{"formula": "CZGeSe", "sg": "I-4", "xc": "DFT-r2SCAN", "net magnetic moment μ [μ_B/atom]": 0.00}
{"formula": "Ca3ScO3N", "sg": "P4/mmm", "xc": "DFT-r2SCAN", "net magnetic moment μ [μ_B/atom]": 0.00}
{"formula": "strontium indium oxide", "sg": "Pnma", "xc": "r²SCAN, averaged at 300 K", "mean hole effective mass mh* [m_0]": 4.23}
{"formula": "Na4I3Br", "sg": "Pm-3m", "xc": "a fit to the RPA's screening (on r²SCAN's bands)", "inverse screening radius [Å⁻¹]": 1.14}